Computed values

formula, symmetry, functional, remark, enthalpy of formation [eV atom⁻¹]
BaCaLa2Cu, P4/mmm, optB88-vdW, -, 0.08
BaPtZn2Si, I4mm, DFT-LDA, -, -0.50
Ca2AsPS6, R3, HSE06+D3(BJ), -, -1.17
ordered BiScS0.5Te2.5, R3m, r²SCAN+SOC, doubtful: it includes the strain energy of another functional's geometry, -0.79
Mg3AlGaS6, R3m, GGA-PBEsol, -, -1.08
V3GaN, Cmcm, r²SCAN, -, -0.77
Zr4Mo4Al3Ga, Amm2, r²SCAN, -, -0.35
TaIrCuAl, F-43m, SCAN, -, -0.66
ZrSi3C4, R3m, r²SCAN+rVV10, doubtful: it includes the strain energy of another functional's geometry, -0.18
GaAl2As2Sb, Cm, r²SCAN, -, -0.44
HfNbSi2CGe3, Cm, r²SCAN+SOC, -, 0.12
CsKRbIrH6, F-43m, PET-OMat-S+D3(BJ) (machine-learned potential), -, -0.39
Ni2CuAl5, Pm, MACE-MPA-0 (machine-learned potential), -, -0.30
BaCu2Te2, I4/mmm, r²SCAN, -, -0.82
Sc4Sb3Se, Cmmm, rev-vdW-DF2, -, -1.15
KLaSe2, P63/mmc, SevenNet-0 (machine-learned potential), -, -1.84
IrAg2Cu3, P2/m, SevenNet-l3i5 (machine-learned potential), -, 0.21
La2Pd2SnAs, P-6m2, rev-vdW-DF2, -, -0.99
Mg2AuGaSe4, I-42m, AM05, -, -0.72
BaSrSnO4, Cmcm, SevenNet-0 (machine-learned potential), -, -2.39
Ta3NbN4O4, P1, HSE, -, -1.98
BaAuZn2Si, I4mm, r²SCAN, -, -0.45
Sc2NiAg, Fm-3m, PET-OMat-S (machine-learned potential), -, -0.34
MoSnPt2Se8, P2/m, DFT-LDA, doubtful: it includes the strain energy of another functional's geometry, -0.31